Computed values

With r2SCAN+rVV10, we obtain for GeAs4Se8 [F-43m] a net magnetic moment μ of 0.0 μB/atom.
Calculations on La8Cu7MnO24 [Pm-3m] with r2SCAN+U yield an enthalpy of formation of -2.3 eV atom⁻¹.
With r2SCANh, we obtain for Zr$_8$PoO$_8$Se$_7$ [R3] an enthalpy of formation of -2.6 eV atom⁻¹.
Calculations on SrHfAs$_2$ [R$\bar{3}$m] with DFT (r2SCAN) yield a shear modulus of 51 GPa and an elastic modulus (E) of 124 GPa.